{"compound": "a Ga vacancy near the interface of Si3N4 on the polar faces of Al0.25Ga0.75N", "system": "5.8 Å into the Al0.25Ga0.75N from interface 1, the metal face, (0001), of Al0.25Ga0.75N against Si3N4, at a site bonded to 4 N", "method": "HSE06", "remark": "one site in one model; the defect moves or rebonds away from this site; this method missed its lab check", "position of the vertical +4 → +3 level above the top of the valence band of Al0.25Ga0.75N [eV]": 0.94, "Franck-Condon relaxation energy in charge state +3 after the vertical transition from +4 [eV]": 0.72, "mass-weighted distortion ΔQ (+4/+3) [amu^½ Å]": 1.9}